First-principles data

CCSD(T)//ωB97X-D3(BJ) gives the gas-phase dissociative ionization e⁻ + FeCpH → FeCp⁺ + H + 2 e⁻ (remark: not checked against measurements) a thermochemical threshold energy at 0 K of 9.85 eV.

r²SCAN gives an interstitial In impurity in hydrogenated silicon carbonitride dielectric (amorphous SiCN:H, [H] = 39 at.%) (total cell charge +1, mean over cells of the lowest-energy site) (remark: the glass is a bond-switching model) a Bader charge of In of 0.75 e and a net spin moment of 0 μB.

transition-state theory with Eckart tunneling on PBE0-D3(BJ)//ωB97X-D3(BJ) predicts that the gas-phase conversion of Si(CH3)4 to Si(CH3)3(OCHO) via protonolysis by HCOOH with release of CH4 (remark: the same calculation in ωB97M-V missed its lab check on rates) has a log10 of the rate constant in cm³ molecule⁻¹ s⁻¹ (100 °C, high-pressure limit) of -37.0, a log10 of the rate constant in cm³ molecule⁻¹ s⁻¹ (200 °C, high-pressure limit) of -32.3, a log10 of the rate constant in cm³ molecule⁻¹ s⁻¹ (300 °C, high-pressure limit) of -29.1 and a log10 of the rate constant in cm³ molecule⁻¹ s⁻¹ (400 °C, high-pressure limit) of -26.9.

one-shot HSE06 on r2SCAN+rVV10 orbitals and geometries gives a (11-20) slab in vacuum with 10 cation layers cleaved from bulk wurtzite GaN (space group P6_3mc) (after adsorption of 1 HF per 29 Å² on each of the two surfaces) (remark: not checked against measurements) a surface energy (mean of both faces, relative to the crystal and free HF at 0 K) of 0.61 J/m², an energy relative to the bulk wurtzite (P63mc) phase and free HF at 0 K of 108.8 meV per cation and an energy change from the bare film (per HF taken up, negative if favorable) of -2.259 eV.

r2SCAN+rVV10 gives the reaction RuCp2 → C10H9Ru* + H* (dissociative adsorption) on Ru(0001) with a 0.25 ML p(2×2) O overlayer in hcp hollow sites (slab model with a 1.01 nm² lateral cell) (remark: not checked against measurements) an adsorption energy before reaction (negative if bound) of -1.09 eV, a reaction energy (from the separated reactants to the product) of -0.90 eV and a reaction energy (from the separated reactants to the product, at the best site found) of -1.28 eV.

LAK + Landauer transport gives N at the grain boundary of a Σ13 (431)[-111] symmetric tilt bicrystal of bcc Mo (interstitial solute, 3.95×10¹⁴ atoms/cm²) (remark: the same calculation in r2SCAN missed its lab check on pure metals' clean boundaries; may not be converged) a specific resistance added to the clean boundary's of 0.145 fΩ m², a specific resistance of 1.01 fΩ m², a mean electron reflection probability of 53.4 % and a Landauer conductance per area of 0.5297 ×10¹⁵ S/m².

transition-state theory on rev-vdW-DF2//r2SCAN+rVV10 predicts that the reaction OH* + aniline → NHPh* + H2O on hydroxylated monoclinic ZrO2(-111), with 4.5 bridging OH per nm² (1.33 nm² cell, gas at 10 Pa) (remark: this method missed its lab check on sticking probabilities; includes a rearrangement of the surface) has a log10 of the net rate per site in s⁻¹, ignoring competing reactions (150 °C) of -0.9, a log10 of the net rate per site in s⁻¹, ignoring competing reactions (250 °C) of 1.9, a log10 of the net rate per site in s⁻¹, ignoring competing reactions (350 °C) of 2.2 and a log10 of the net rate per site in s⁻¹, ignoring competing reactions (450 °C) of 2.3.

HSE06 (relaxed in HSE06) predicts that F on O's site in amorphous In-Ga oxide (In:Ga = 1:2) (at an O site originally bonded to Ga at 1.90 Å, Ga at 1.90 Å, Ga at 1.97 Å, In at 2.54 Å) (remark: a learned potential made the glass; not checked against measurements; one site in one model) has a reaction energy of filling the O vacancy (negative if favourable) (from ½F2, charge 0 when empty and +1 when filled, Fermi level at the conduction band minimum) of -4.50 eV and a reaction energy of filling the O vacancy (negative if favourable) (from ½F2, charge +2 when empty and +1 when filled, Fermi level at the conduction band minimum) of -4.56 eV.

rev-vdW-DF2 predicts that CH3CH(CH3)NCHCH3 adsorbed on Al-terminated θ-CuAl2(001) has a zero-point energy change on adsorption of 0.03 eV, a net Bader charge on the adsorbate of -1.63 e, a work function change on adsorption (one adsorbate per 1.46 nm²) of -0.38 eV and a highest harmonic wavenumber of the adsorbate of 3039 cm-1.

ωB97M-V//ωB97X-D3(BJ) predicts that gaseous CoCl2(NCMe) (name: (acetonitrile)dichlorocobalt) has a Co 3d share of the extra electron's orbital in the fragmented anion of 68 %, a Co 4s share of the extra electron's orbital in the fragmented anion of 29 % and a root-mean-square radius of the extra electron's orbital in the fragmented anion of 1.2 Å.

r2SCAN+rVV10 gives V-substituted orthorhombic Pca2_1 ZrO2 (V on 12.5% of cation sites) compensated by vacancies on 3.12% of cation sites (cell and ions relaxed to zero stress, single Zr27V4O64 SQS cell, single-domain state, 1 along the long axis, 3 along P measured from the fluorite phase) (remark: not checked against measurements) an elastic constant C44 of 65 GPa, an elastic constant C55 of 49 GPa and an elastic constant C66 of 78 GPa.

RPBE gives Y on Al's site in B2 NiAl (Pm-3m) (remark: not checked against measurements) a relaxation volume of 15.6 Å³, a slope of the formation energy with tensile biaxial strain in the (001) plane of -100 meV/% and a slope of the formation energy with tensile strain under uniaxial stress along [100] of -30 meV/%.